Computed values

[In(OH)2(H2O)4]+ in aqueous media, octahedral coordination, spin singlet / ωB97M-V/SMD//B3LYP-D4 with no outer waters / Wiberg bond index (WBI) between In and the hydroxo ligand 0.59 / In–O(H2O) WBI 0.25